Task: estimate the DFT-r2SCAN result for arsenic incorporated on the selenium sublattice in W2S3Se [P3m1, #156] (site fraction 1/4) (remark: doubtful: the moment doesn't fit the electron count, so bands are partly filled on this k-mesh).
Answer: net spin magnetic moment per cell 0.688 Bohr magnetons and maximum local spin moment 0.114 Bohr magnetons

Q: What does DFT-PBE give for arsenic incorporated on the sulfur sublattice (7-fold site) in Cs2S3 [Cmc2_1, #36] (As doping level: 16.7%)?
A: The net spin magnetic moment per cell is 1 Bohr magnetons and the maximum local spin moment is 0.261 Bohr magnetons.

Q: What does DFT-PBEsol give for a neutral Al vacancy (site 1 of 5) in Co2PtCu2Al5 [P4mm] (40-atom cell) (remark: doubtful)?
A: The net spin magnetic moment per cell is 0.000 Bohr magnetons, the maximum local spin moment is 0.000 Bohr magnetons and the spin polarisation of the electronic states near the Fermi level is 1.43 %.

Q: What does DFT (LDA) give for phosphorus incorporated on the selenium sublattice (site 1 of 3) in Hf2ZrSe6 [P-3m1, #164] (site fraction 1/24) (remark: doubtful)?
A: The net spin magnetic moment per cell is 0.330 Bohr magnetons and the maximum local spin moment is 0.024 Bohr magnetons.

Task: estimate the DFT-PBEsol result for nitrogen incorporated on the oxygen sublattice in MgO (site fraction 1/16).
Answer: net spin magnetic moment per cell 1 Bohr magnetons and maximum local spin moment 0.525 Bohr magnetons

Q: What does r2SCAN+D3(BJ) give for indium incorporated on the silicon sublattice in 3C-SiC [F-43m, #216] (site fraction 1/16) (remark: doubtful)?
A: The net spin magnetic moment per cell is 0.297 Bohr magnetons and the maximum local spin moment is 0.015 Bohr magnetons.

Q: What does DFT-PBEsol give for a neutral arsenic monovacancy in BaAgAs [P6_3/mmc, #194] (24 atoms/cell) (remark: doubtful)?
A: The net spin magnetic moment per cell is 0.478 Bohr magnetons and the maximum local spin moment is 0.019 Bohr magnetons.

Q: What does PBE+D3(BJ) give for Cl substituting for S (next to 3 Ti) in TiSnS4 [P-3m1] (1 in 16) (remark: doubtful)?
A: The net spin magnetic moment per cell is 0.117 Bohr magnetons and the maximum local spin moment is 0.031 Bohr magnetons.